Simulation summary

- CoCu8 (space group I4/mmm, #139): r²SCAN+rVV10 density of states within about 0.2 eV of the Fermi level 0.326 states/eV per atom, spin polarisation near the Fermi level -9.88 %, largest spin moment on one atom 1.851 μB
- In2N6Sc3Y (space group C2, #5), mercury incorporated on the indium sublattice (site 1 of 2), 25% Hg: r²SCAN net spin moment of the cell 1 μB, largest spin moment on one atom 0.181 μB
- CdClO2Sb (space group P21/m, #11), (010) face, 6.0 Å film: r²SCAN mean distance to the nearest neighbour 2.120 Å, distance between the film's outermost nuclei 4.474 Å, shortest distance between two atoms 1.969 Å
- Ba5As2 (space group C2/c), (001) surface, 4.3 Å film: GGA-PBEsol work function 2.10 eV
- InBiO4 (space group Cmmm), (010) surface, 10.6 Å film: HSE theoretical band gap 1.33 eV
- Al3Nb2Rh (space group P63/mmc, #194), neutral niobium-on-rhodium antisite defect, 36-atom cell: r²SCAN density of states within about 0.4 eV of the Fermi level 0.586 states/eV per atom
- delta-Al3Pd2, tungsten incorporated on the aluminum sublattice (6-fold site), 1 in 18: GGA-PBEsol density of states within about 0.4 eV of the Fermi level 0.379 states/eV per atom
- N4TiVZr2 (space group R3m, #160): GGA-PBEsol elastic constant C33 468.4 GPa, elastic constant C44 207.3 GPa, Poisson's ratio (Hill average) 0.254, longitudinal speed of sound in a polycrystal 8.658 km/s, transverse speed of sound in a polycrystal 4.969 km/s, elastic Debye temperature 754.9 K
- Na4MoN2SO (space group P1): GAM (remark: doubtful: it includes the strain energy of another functional's geometry) formation energy -0.68 eV per atom
- AlCa3Ir6Nb3Zn2 (space group F222, #22): PBEsol+SOC volume 18.8 Å³ per atom
- MoNbSe4, neutral missing molybdenum atom in a sheet, 36-atom cell, from the pure elements: r²SCAN formation energy 4.69 eV
- Cu2HgSnSeTe3 (space group Cm), Br substituting for Se, 1 in 4: GGA-PBEsol density of states within about 0.4 eV of the Fermi level 0.192 states/eV per atom
- CsLiRbSb (space group P21/m, #11): r²SCAN onset of strong absorption (10 per μm) 2.081 eV, reflectance at 589 nm 29.91 %, refractive index at 589 nm 3.332, extinction coefficient at 589 nm 0.501, refractive index at 193 nm 0.965, extinction coefficient at 193 nm 0.881
- ordered GaTe0.125Se0.75S0.125 (space group P3m1, #156), neutral missing selenium atom (site 3 of 6), 48-atom cell: r²SCAN+D3(BJ) mean outward shift of the defect site's first shell of neighbours -0.265 Å, largest shift of a host atom 0.427 Å
- L21 InPd2Ti, (110) face, 9.0 Å film: PET-OMat-S (machine-learned potential) surface energy 1.18 J/m²
- Mn2PAs (space group Pmn21), (100) surface, 9.7 Å film: DFT-LDA work function 4.54 eV